Computed values

* La2 Mg1 Rh4 Si3 [P-4m2], neutral La self-interstitial (La_i), 30-atom cell, from the pure elements: HSE06 (remark: doubtful: it includes the strain energy of another functional's geometry) defect formation energy 3.37 eV
* PdSi3P4 [I-42m]: PBEsol calculated widest gap near the Fermi level 0.271 eV, calculated gap between filled and empty levels 0.271 eV